{"formula": "SrPtGa", "sg": "No. 187", "xc": "AM05", "DOS within ~0.4 eV of E_F [states/eV per atom]": 0.625}
{"formula": "Ta3MoAs4P4", "sg": "No. 8", "case": "Nb_Ta defect (next to 5 As, 3 P and 3 Ta), sublattice concentration 1/9", "xc": "r²SCAN+SOC", "DOS within ~0.4 eV of E_F [states/eV per atom]": 0.280}
{"formula": "TaCo3", "sg": "No. 139", "xc": "PBEsol", "DOS within ~0.4 eV of E_F [states/eV per atom]": 1.210, "spin polarization near E_F [%]": -28.14, "highest spin moment of any atom [μ_B]": 0.898}
{"formula": "Nb4VRu", "sg": "No. 65", "xc": "OFR2", "DOS within ~0.4 eV of E_F [states/eV per atom]": 0.878}
{"formula": "Hf2Ti5N7", "sg": "No. 166", "case": "Pb_Ti defect (site 3 of 3), with 6.67% lead", "xc": "HISS", "remark": "doubtful: the cell isn't fully relaxed", "DOS within ~0.4 eV of E_F [states/eV per atom]": 0.220}
{"formula": "In5GaTe4Se2", "sg": "No. 156", "xc": "mBEEF", "DOS within ~0.4 eV of E_F [states/eV per atom]": 0.411}
{"formula": "Sc2CrC2", "sg": "C2/m", "case": "Mn substituting for Cr, 1 in 6", "xc": "LDA", "DOS within ~0.4 eV of E_F [states/eV per atom]": 0.620}
{"formula": "Sc5ZrN6", "sg": "No. 12", "case": "O_N defect (site 2 of 2), sublattice concentration 1/18", "xc": "BEEF-vdW", "DOS within ~0.4 eV of E_F [states/eV per atom]": 0.171}
{"formula": "Mo3ReSe8", "sg": "Imm2", "xc": "r2SCAN", "DOS within ~0.4 eV of E_F [states/eV per atom]": 0.229}
{"formula": "Nb3C2", "sg": "R-3c", "case": "neutral Nb vacancy, 40-atom cell", "xc": "r²SCAN+SOC", "DOS within ~0.4 eV of E_F [states/eV per atom]": 0.398}
{"formula": "BaCaMg", "sg": "No. 107", "xc": "r2SCAN", "DOS within ~0.4 eV of E_F [states/eV per atom]": 1.032}
{"formula": "Ca2MgPd3Sb4", "sg": "No. 115", "xc": "r²SCAN+SOC", "DOS within ~0.4 eV of E_F [states/eV per atom]": 0.343}
{"formula": "NbCrNi14", "sg": "P4/mmm", "xc": "r2SCAN", "DOS within ~0.4 eV of E_F [states/eV per atom]": 1.102, "spin polarization near E_F [%]": -41.98, "highest spin moment of any atom [μ_B]": 2.589}
{"formula": "PtIn4Ga", "sg": "No. 123", "xc": "r²SCAN+SOC", "DOS within ~0.4 eV of E_F [states/eV per atom]": 0.315}
{"formula": "PtIn2", "sg": "Fm-3m", "case": "Sn substituting for Pt, 6.25% Sn", "xc": "PBEsol", "remark": "doubtful", "DOS within ~0.4 eV of E_F [states/eV per atom]": 0.354}
{"formula": "TiCo2Pt", "sg": "No. 123", "xc": "PBEsol", "DOS within ~0.4 eV of E_F [states/eV per atom]": 1.001}
{"formula": "MoSi2O6", "sg": "C2/c", "case": "neutral Cu interstitial, 36-atom cell", "xc": "PBEsol", "DOS within ~0.4 eV of E_F [states/eV per atom]": 0.203, "spin polarization near E_F [%]": 12.25, "highest spin moment of any atom [μ_B]": 0.201}
{"formula": "PdF5", "sg": "C2/c", "case": "neutral F interstitial, 36-atom cell", "xc": "LDA", "DOS within ~0.4 eV of E_F [states/eV per atom]": 0.791}
{"formula": "Cr2RhN", "sg": "No. 187", "case": "V_Rh^0 defect, 36 atoms per supercell", "xc": "HSE06", "DOS within ~0.4 eV of E_F [states/eV per atom]": 0.642}
{"formula": "TaTi3Si2Ge2", "sg": "No. 25", "case": "Zr_Ta defect, sublattice concentration 1/4", "xc": "r2SCAN", "DOS within ~0.4 eV of E_F [states/eV per atom]": 0.518}
{"formula": "Sc6Sb2P", "sg": "No. 189", "xc": "LDA (VWN)", "DOS within ~0.4 eV of E_F [states/eV per atom]": 1.254}
{"formula": "Sc2Rh4TlAl", "sg": "No. 123", "xc": "BEEF-vdW", "DOS within ~0.4 eV of E_F [states/eV per atom]": 0.331}
{"formula": "V7Zn", "sg": "No. 166", "case": "Vac_V^0 defect (next to 7 V and 1 Zn), 32 atoms per supercell", "xc": "r²SCAN+D3(BJ)-ATM", "DOS within ~0.4 eV of E_F [states/eV per atom]": 1.144}
{"formula": "Mg3TiNi4", "sg": "P4/mmm", "xc": "r²SCAN+rVV10", "DOS within ~0.4 eV of E_F [states/eV per atom]": 0.581}
{"formula": "Sc4HfN4", "sg": "No. 87", "xc": "PBEsol", "DOS within ~0.4 eV of E_F [states/eV per atom]": 0.316}
{"formula": "W4Mo", "sg": "No. 87", "case": "V_W^0 defect, 25 atoms per supercell", "xc": "LDA", "DOS within ~0.4 eV of E_F [states/eV per atom]": 0.542}
{"formula": "YRhZn", "sg": "No. 157", "case": "Rh_Y^0 defect, 27 atoms per supercell", "xc": "PBEsol", "DOS within ~0.4 eV of E_F [states/eV per atom]": 0.505}
{"formula": "TiTaIr2Co4", "sg": "No. 99", "xc": "r2SCAN", "DOS within ~0.4 eV of E_F [states/eV per atom]": 0.846}
{"formula": "Y2CoZn", "sg": "P4/mmm", "case": "neutral Co-on-Zn antisite, 32-atom cell", "xc": "PBEsol", "DOS within ~0.4 eV of E_F [states/eV per atom]": 0.756, "spin polarization near E_F [%]": -5.62, "total spin magnetic moment of the cell [μ_B]": 3.685, "highest spin moment of any atom [μ_B]": 0.733}
{"formula": "Ge6Si5C3", "sg": "No. 8", "xc": "HSE06", "DOS within ~0.4 eV of E_F [states/eV per atom]": 0.025}
{"formula": "Ge3Si7C2", "sg": "No. 8", "case": "V_Ge^0 defect (next to 4 Si), 36 atoms per supercell", "xc": "LDA", "DOS within ~0.4 eV of E_F [states/eV per atom]": 0.121}
{"formula": "Zn4Cd3InGa4", "sg": "No. 107", "xc": "PBEsol", "DOS within ~0.4 eV of E_F [states/eV per atom]": 0.351, "energy of mixing ΔE_mix (reference states: ZnInGa and ZnCdGa, both in space group P4/nmm) [meV per atom]": 1.341}